Calculated properties

substitutional Ru at a top-layer Si site of the Si-terminated CoSi$_2$(111) surface, optimized geometry has Ru off its nominal site by rev-vdW-DF2 (remark: this method missed its lab check on pure metals; the thin clean slab is slightly more stable with its upper planes slid) => substitution energy of Ru for Si relative to bulk Ru and bulk Si 0.39 eV, segregation energy E$_{seg}$ with respect to the same type of site at a depth of 6.1 Å (negative if this site is favoured) 0.00 eV
dried amorphous SiO2, with strained, exposed Si and 1.4 free OH per nm², Si atom (bonded to 3 C and N) of intact adsorbed SiMe3(NMe2), coverage 0.69 per nm² by HSE06 ΔSCF on r2SCAN+rVV10 geometries (remark: its lab check passed, but had no case like this; one small patch, and a learned potential made the glass; the surface is metastable, as it has a lower form) => BE(Si 2p3/2) relative to E$_{vac}$ of the surface prior to adsorption (single-line experimental calibration) 107.14 eV, XPS chemical shift of Si 2p3/2 from the substrate component -1.71 eV
reaction in water of the HF$_2$⁻ anion with the silicon nitride model compound Si(NHSiH$_3$)$_3$-NH$_2$ to break the Si–N bond, 3 additional explicit H₂O, etchant at 1 mol L⁻¹, associative reaction path by ωB97M-V/C-PCM//B3LYP-D4 (remark: this method missed its lab check) => relative Gibbs energy of the pre-reactive complex (25 °C, separated reactants as zero) 31.1 kJ mol⁻¹, relative Gibbs energy of TS1 (Si-F formation, 25 °C, separated reactants taken as zero) 50.7 kJ mol⁻¹, Gibbs free energy of the intermediate (adduct) relative to the separated reactants at 25 °C -17.6 kJ mol⁻¹, Gibbs free energy change ΔG on going from the separated reactants to the second TS (Si–N scission) at 25 °C 9.5 kJ mol⁻¹, G$_{rel}$ of the product complex (25 °C, reference: infinitely separated reactants) -46.9 kJ mol⁻¹
rearranged form of amorphous InGaZnO4 with OH, after adsorbing 3.4 HCl per nm², reaction HCl(g) → HCl(surface, split or whole), 1.16 nm² cell by r2SCAN+rVV10 (remark: not checked against measurements; a rebuilt layer, which a real surface needn't reach; one patch of a glass that a learned potential made) => coverage-averaged reaction energy, 0 → this coverage -1.71 eV, mean ΔE$_{rxn}$ from 1.7 nm⁻² up to this coverage -1.58 eV